Q: What does DFT-r2SCAN give for Si on Ga's site with added H near the interface of amorphous HfO2 on amorphous InGa3Zn2O8 (3.0 Å into the amorphous InGa3Zn2O8 from interface 1) (remark: one site in one model; shallow levels aren't counted)?
A: The stable charge across the gap of amorphous InGa3Zn2O8 is 2 e.